cubic Ga2Ir [Fm-3m]
functional: SevenNet-0 (machine-learned potential)
minimum optical phonon frequency ω_min at the Γ point (imaginary modes negative): 142.6 cm^-1

rhombohedral Lu2NSn [R-3m]
functional: r²SCAN
remark: doubtful
Drude plasma energy ħω_p along the c axis: 2.305 eV
ρλ figure of merit for c-axis transport: 55.68 10⁻¹⁶ Ω m²

rhombohedral Ag2Cl6NaSc [R3]
functional: HSE06
theoretical bandgap: 4.53 eV

trigonal AuBiPb [P3m1]
functional: HSE06
remark: doubtful: it relaxed to a cell whose proportions differ from the given one's by over 8%
theoretical bandgap: 0.00 eV